First-principles data

Sc$_{3}$Sb$_{2}$Se (space group #71) by r2SCAN meta-GGA -> bulk modulus 74 GPa